ordered Hf0.5Zr0.5SSe [P3m1, trigonal], (0001) biaxial strain, ε∥ = +2.4% by PBE+D3(BJ) → calculated largest eigenvalue gap in the neighborhood of the Fermi level 0.566 eV, calculated energy gap between occupied and unoccupied states 0.566 eV